First-principles data

* Sc2YInAl2N6 (P1): r2SCAN meta-GGA calculated E_g 2.92 eV
* ScInO3(11-20) slab (R3c), film thickness 10.8 Å: r2SCAN meta-GGA calculated E_g 2.60 eV